Calculated properties

crystal	space group	functional	result
Sn4IrRhCa2	Amm2	r2SCAN	electric field gradient Vzz at Rh -3.48 ×10²¹ V/m²; EFG asymmetry parameter η at the Rh site 0.92
CoFe14V	Cmmm	r2SCAN	electric field gradient Vzz at V 1.09 ×10²¹ V/m²; EFG asymmetry parameter η at the V site 0.71; magnitude of e²qQ/h at the V site 1.36 MHz; maximum vanadium nuclear quadrupole resonance (NQR) frequency 0.277 MHz; electric field gradient Vzz at Co 1.64 ×10²¹ V/m²; EFG asymmetry parameter η at the Co site 0.31
Ti2Pd9Sb	P4/mmm	r2SCAN	electric field gradient Vzz at Ti -0.23 ×10²¹ V/m²; EFG asymmetry parameter η at the Ti site 0.00; magnitude of e²qQ/h at the Ti site 1.38 MHz; maximum titanium nuclear quadrupole resonance (NQR) frequency 0.295 MHz; electric field gradient Vzz at Sb 3.27 ×10²¹ V/m²; EFG asymmetry parameter η at the Sb site 0.00
Ag5AcS4	P-1	r2SCAN	electric field gradient Vzz at Ac 13.4 ×10²¹ V/m²; EFG asymmetry parameter η at the Ac site 0.39